Calculated properties

Crystal, Symmetry, Case, Method, Remark, Result
CdPSe2S, C2/m, "sheet, 2 layers", rVV10, -, electron affinity 4.7 eV
FeRh4, I4/mmm, "neutral N interstitial, 25-atom cell", HSEsol, not the ground state, net magnetic moment of the simulation cell (spin only) 19.47 μ_B; maximum local spin moment 3.603 μ_B